Computed values

compound	symmetry	functional	remark	ΔE_mix vs. Fm3̄m PdTl₂Cl₆ and Fm3̄m PdTl₂Br₆ [meV per atom]
PdTl₂Br₅Cl	I4mm	r2SCAN meta-GGA	doubtful: the cell and its end members may not have kept one structure	1.642